gaseous SnH3(NMe2), name: (dimethylamido)trihydridotin by B2GP-PLYP-D3(BJ)//ωB97X-D3(BJ) (remark: not checked against measurements; the ion is at best metastable) -> adiabatic electron affinity -0.25 eV, VDE of the anion 1.16 eV
gaseous AlMe2(nPr), name: dimethyl(propyl)aluminium by ωB97M-V//ωB97X-D3(BJ) (remark: not checked against measurements; the ion is at best metastable) -> adiabatic electron affinity -0.14 eV, VDE of the anion 0.58 eV
gaseous CS, name: carbon monosulfide by r2SCAN-D4//ωB97X-D3(BJ) (remark: not checked against measurements) -> adiabatic electron affinity 0.32 eV, VDE of the anion 0.44 eV
gaseous SiCl2(NMe2)2, name: dichlorobis(dimethylamino)silane by PBE0-D3(BJ)//ωB97X-D3(BJ) (remark: not checked against measurements; the ion is at best metastable; a dipole-bound anion wouldn't show in this basis) -> adiabatic electron affinity -0.15 eV
gaseous GaBr2(thf), name: dibromo(tetrahydrofuran)gallium by ωB97M-V//ωB97X-D3(BJ) (remark: not checked against measurements) -> adiabatic electron affinity (AEA) with the anion as a loose complex of fragments 2.70 eV
gaseous NH2OH, name: hydroxylamine by B2GP-PLYP-D3(BJ)//ωB97X-D3(BJ) (remark: not checked against measurements; the ion is at best metastable) -> adiabatic electron affinity (AEA) with the anion as a loose complex of fragments -0.01 eV, vertical electron detachment energy of the weakly bound anionic fragment complex 2.71 eV
gaseous Mn(CO)2, name: dicarbonylmanganese by PBE0-D3(BJ)//ωB97X-D3(BJ) (remark: not checked against measurements; a ground state's spin is unsure) -> adiabatic electron affinity 0.71 eV, VDE of the anion 0.82 eV
gaseous Hf(SiH3)(OMe)3, name: trimethoxo(silyl)hafnium by ωB97M-V//ωB97X-D3(BJ) (remark: not checked against measurements; the ion is at best metastable; a dipole-bound anion wouldn't show in this basis) -> adiabatic electron affinity -0.21 eV